First-principles data

RPBE on r²SCAN geometries predicts that sodium impurity atoms dissolved in niobium disilicide (space group #180) (rich limits set by the pure elements or spontaneous vacancies, ignoring other compounds) (remark: the same calculation in r2SCAN missed its lab check) has an activation energy for Si-vacancy-mediated diffusion at equilibrium under Nb-rich conditions, referenced to the most stable site of 2.21 eV and an equilibrium activation energy for diffusion by the Si vacancy mechanism, relative to its most stable site (Si-rich limit) of 3.74 eV.
PBEsol on r²SCAN geometries predicts that iridium impurity atoms dissolved in rhodium silicide (space group #62) (rich limits set by the pure elements or spontaneous vacancies, ignoring other compounds) (remark: the same calculation in r2SCAN missed its lab check; may not be converged with the cell's size; this route is in doubt) has an activation energy for Si-vacancy-mediated diffusion at equilibrium under Rh-rich conditions, referenced to the most stable site of 3.64 eV and an equilibrium activation energy for diffusion by the Si vacancy mechanism, relative to its most stable site (Si-rich limit) of 8.95 eV.
optB86b-vdW on r²SCAN geometries gives calcium impurity atoms dissolved in zirconium disilicide (space group #63) (rich limits set by the pure elements or spontaneous vacancies, ignoring other compounds) (remark: the same calculation in r2SCAN missed its lab check) an activation energy for Si-vacancy-mediated diffusion at equilibrium under Zr-rich conditions, referenced to the most stable site of 0.68 eV and an equilibrium activation energy for diffusion by the Si vacancy mechanism, relative to its most stable site (Si-rich limit) of 4.14 eV.